Calculated properties

Q: What does HSE06 on r²SCAN geometries give for an In atom (bonded to 5 O; 3.48 Å from the defect) at interstitial H (charge -1; as a hydroxyl; nearest metals Zn at 2.4 Å, Zn at 2.5 Å, In at 2.6 Å, Zn at 3.0 Å and Ga at 3.4 Å) in amorphous InGaZnO4 (remark: such values missed their lab check, which had only other elements; a learned potential made the glass; metals trap two of the electrons, and in HSE06 such forms are almost never as stable as charge +1)?
A: The ¹¹⁵In NQCC (C_Q) is 216 MHz.